Calculations on Ag3PSe4 (Pmn21) (-0.8% biaxial strain in the (100) plane) with PET-OMat-S+D3(BJ) (machine-learned potential) yield a volume per atom of 23 Å3/atom.
Calculations on HfSn3S7Se (R3m) with PBEsol yield a volume per atom of 23 Å3/atom.
With r²SCAN, we obtain for ordered Sn0.8Ge0.2Te (I4/mmm) (-1.5% uniaxial strain along [001]) a volume per atom of 31 Å3/atom.
Calculations on barium gallium tin phosphide (Ba2GaSnP) (P21/m) with PBEsol yield a volume per atom of 33 Å3/atom.
Calculations on BaMgZn2 (R3m) with vdW-DF-cx yield a volume per atom of 26 Å3/atom.
Calculations on Sc5OsPd4 intermetallic (P4/mmm) with AM05 yield a volume per atom of 17 Å3/atom.
With GAM, we obtain for iron titanium germanide (FeTi2Ge2) (P4/mbm) (remark: doubtful: it relaxed to a cell whose proportions differ from the given one's by over 8%) a volume per atom of 15 Å3/atom.
With HSE06, we obtain for indium aluminum oxide (InAlO3) (R3c) a volume per atom of 10 Å3/atom.